Computed values

At the r²SCAN+rVV10, from the optical spectrum level, rhombohedral In4Sn in R-3m, no. 166 shows a plasma frequency ω_p of the free electrons of 8.60 eV.

According to r²SCAN+rVV10, from the optical spectrum, hexagonal SrAs in P63/mmc, no. 194 has a plasma frequency ω_p of the free electrons of 4.52 eV.

According to r²SCAN, from the optical spectrum, monoclinic Y2RuGe2 in C2/m, no. 12 (wavelength: 633, thickness: 10) has a plasma frequency ω_p of the free electrons of 2.03 eV.

According to r²SCAN, from the optical spectrum, tetragonal YGaGe in I41md, no. 109 has a plasma frequency ω_p of the free electrons of 2.81 eV.

According to r²SCAN, from the optical spectrum, hexagonal RhPdSi in P-62m, no. 189 has a plasma frequency ω_p of the free electrons of 4.29 eV.

According to PBEsol, from the optical spectrum, cubic GeSb in Fm-3m, no. 225 (wavelength: 532, thickness: 10) has a plasma frequency ω_p of the free electrons of 11.09 eV.

At the PBEsol, from the optical spectrum level, tetragonal BaCu2Al2 in I4/mmm, no. 139 (wavelength: 555, thickness: 10) shows a plasma frequency ω_p of the free electrons of 5.09 eV.

At the PBEsol, from the optical spectrum level, tetragonal BaCaCd in I4mm, no. 107 (wavelength: 532, thickness: 10) shows a plasma frequency ω_p of the free electrons of 3.45 eV.

At the r²SCAN, from the optical spectrum level, cubic LiBa2OsO6 in Fm-3m, no. 225 shows a plasma frequency ω_p of the free electrons of 1.14 eV.

At the r²SCAN, from the optical spectrum level, cubic Pd4ZnAl3 in Im-3m, no. 229 shows a plasma frequency ω_p of the free electrons of 7.97 eV.

At the r²SCAN, from the optical spectrum level, rhombohedral LuHfN2 in R-3m, no. 166 shows a plasma frequency ω_p of the free electrons of 6.71 eV.

At the r²SCAN, from the optical spectrum level, CaB2 in P6/mmm shows a plasma frequency ω_p of the free electrons of 4.60 eV.

According to r²SCAN+rVV10, from the optical spectrum, Mo2In9S4 in P-3m1 (wavelength: 633, thickness: 10) has a plasma frequency ω_p of the free electrons of 6.27 eV.

According to r²SCAN+rVV10, from the optical spectrum, tetragonal PbThTe in I4/mmm, no. 139 (wavelength: 1550, thickness: 10) has a plasma frequency ω_p of the free electrons of 4.32 eV.

At the r²SCAN+rVV10, from the optical spectrum level, cubic ZrRe in Pm-3m, no. 221 shows a plasma frequency ω_p of the free electrons of 7.86 eV.

At the PBE, from the optical spectrum level, trigonal MgPt2Al2 in P-3m1, no. 164 (wavelength: 633, thickness: 10) shows a plasma frequency ω_p of the free electrons of 6.23 eV.

According to r²SCAN+rVV10, from the optical spectrum, monoclinic LiInI in C2/m, no. 12 has a plasma frequency ω_p of the free electrons of 4.57 eV.

According to r²SCAN+rVV10, from the optical spectrum, trigonal Ta2CTe2 in P-3m1, no. 164 has a plasma frequency ω_p of the free electrons of 2.64 eV.

According to r²SCAN+rVV10, from the optical spectrum, orthorhombic KTa2O5 in Cmmm, no. 65 has a plasma frequency ω_p of the free electrons of 3.88 eV.

At the r²SCAN, from the optical spectrum level, orthorhombic CsKAu in Pnma, no. 62 (wavelength: 633, thickness: 10) shows a plasma frequency ω_p of the free electrons of 2.13 eV.

At the r²SCAN, from the optical spectrum level, trigonal PbZn19Sn2S19 in P3m1, no. 156 (wavelength: 555, thickness: 200) shows a plasma frequency ω_p of the free electrons of 2.12 eV.

At the PBEsol, from the optical spectrum level, cubic Ba4PtHg3 in Im-3m, no. 229 (wavelength: 800, thickness: 10) shows a plasma frequency ω_p of the free electrons of 4.68 eV.

At the PBEsol, from the optical spectrum level, cubic KCd2 in Fd-3m, no. 227 (wavelength: 800, thickness: 10) shows a plasma frequency ω_p of the free electrons of 4.55 eV.

At the r²SCAN, from the optical spectrum level, cubic LiInSb in F-43m, no. 216 (wavelength: 250, thickness: 10) shows a plasma frequency ω_p of the free electrons of 5.23 eV.

At the r²SCAN, from the optical spectrum level, tetragonal LuNi2In7 in I4/mmm, no. 139 shows a plasma frequency ω_p of the free electrons of 5.15 eV.

According to r²SCAN+rVV10, from the optical spectrum, Ti2CS MAX phase has a plasma frequency ω_p of the free electrons of 2.76 eV.

At the r²SCAN+rVV10, from the optical spectrum level, hexagonal CsY4Se5 in P-6m2, no. 187 shows a plasma frequency ω_p of the free electrons of 2.62 eV.

According to r²SCAN, from the optical spectrum, tetragonal Sr2AlSn5 in P4/mmm, no. 123 has a plasma frequency ω_p of the free electrons of 6.33 eV.

At the r²SCAN+rVV10, from the optical spectrum level, cubic Ti3Te in Pm-3n, no. 223 shows a plasma frequency ω_p of the free electrons of 3.55 eV.

According to r²SCAN, from the optical spectrum, tetragonal LuNi2Ge2 in I4/mmm, no. 139 has a plasma frequency ω_p of the free electrons of 5.09 eV.

At the r²SCAN+rVV10, from the optical spectrum level, tetragonal Ag2VO4 in I-42m, no. 121 shows a plasma frequency ω_p of the free electrons of 2.18 eV.

At the r²SCAN+rVV10, from the optical spectrum level, trigonal ScCl2 in P-3m1, no. 164 shows a plasma frequency ω_p of the free electrons of 3.60 eV.